DFT results

Within r²SCAN+rVV10//rev-vdW-DF2, the reaction CoCp(CO)* → Co(CO)* + (Cp)* on Al/Co-terminated CoAl(110) (remark: the same calculation in rev-vdW-DF2 missed its lab check; the energy of spin polarization is rev-vdW-DF2's; may be too high, as its change with spin is borrowed; DFT didn't follow the whole path; the slab's lower magnetic state isn't used) is found to have an ETS − EIS, with the adsorbed reactant as initial state of 1.44 eV. C2H2* dissociation to CHC* + H* at the (211) surface of rhodium was studied in r²SCAN+rVV10//rev-vdW-DF2 (remark: the same calculation in rev-vdW-DF2 missed its lab check; the slab's lower magnetic state isn't used), where its ETS − EIS, with the adsorbed reactant as initial state equals 0.18 eV and its ETS relative to the gas-phase reactant equals -3.32 eV.